We ran GW (G0W0 from r2SCAN) on rhombohedral LiErSe₂ (R-3m) (remark: 4f levels left out) and found that its calculated band gap is 3.22 eV.
When tetragonal Ca₃HfRh₄ (P4/mmm) is calculated with r²SCAN, the mean Bader charge (Ca) is 1.26 e, the mean Bader charge (Hf) is 1.68 e and the mean Bader charge (Rh) is -1.36 e.
When orthorhombic C₅H₄BrNO (Pna2₁) is calculated with r2SCAN+rVV10 shifted to the HSE06 gap, the refractive index at long wavelengths is 1.81, the electronic permittivity is 3.29, the refractive index at 589 nm is 1.87, the birefringence at long wavelengths is 0.287, the birefringence at 589 nm is 0.326 and the Abbe number is 21.
We ran r²SCAN on monoclinic Sr₂Ca₃Pt₂ (C2/m) and found that its energy of formation is -0.67 eV/atom.
We ran r²SCAN on orthorhombic NbRh₅Pt₆ (Immm) and found that its absorption of a small sphere in water (400 to 700 nm) is 8.6 μm²/μm³ and its absorption of a small sphere in water (700 to 1350 nm) is 2.3 μm²/μm³.
When SrCaYRuO6 (Pc) is calculated with r²SCAN, the Curie Weiss temperature is -160 K.
When orthorhombic SrIn₂Se₄ (Cccm) is calculated with r2SCAN+rVV10, the field gradient Vzz (Sr) is -2.19 ×10²¹ V/m², the field gradient's asymmetry (Sr) is 0.81, the quadrupole coupling size (Sr) is 16.1 MHz, the highest NQR line (Sr) is 2.54 MHz, the field gradient Vzz (In) is -7.24 ×10²¹ V/m² and the field gradient's asymmetry (In) is 0.64.
When Y4GeSe2S (P2/m) is calculated with r²SCAN, the states at the Fermi level per eV per atom of its element (Y 4d) is 0.53, the states at the Fermi level per eV per atom of its element (Ge 4s) is 0.003, the states at the Fermi level per eV per atom of its element (Ge 4p) is 0.11, the states at the Fermi level per eV per atom of its element (Se 4p) is 0.072 and the states at the Fermi level per eV per atom of its element (S 3p) is 0.048.
We ran r2SCAN+SOC on cubic Mg₄P₆N₁₂Te (I-43m) and found that its valence split off energy is 0.38 eV, its valence spin splitting is 0.00 meV and its conduction spin splitting is 0.00 meV.
We ran r²SCAN on monoclinic La₃CF₅ (C2/c) and found that its hole mass (at 4° from the normal to the ab plane) is 7.0 m_e, its hole mass (along b) is 11 m_e and its hole mass (at 4° from a) is 12 m_e.
When triclinic NaCuZr₂F₁₁ (P-1) is calculated with r²SCAN, the electron mass (at 5° from a) is 20 m_e.
We ran r2SCAN+U on Ba3Fe2RuO9 (P-3m1) and found that its electrons per atom (filled shells, Ba 5p) is 5.9, its band centre from the Fermi level (filled shells, Ba 5p) is -10.64 eV, its electrons per atom (filled shells, Fe 3d) is 5.7, its band centre from the Fermi level (filled shells, Fe 3d) is -5.60 eV, its electrons per atom (filled shells, Ru 4d) is 5.5 and its band centre from the Fermi level (filled shells, Ru 4d) is -4.68 eV.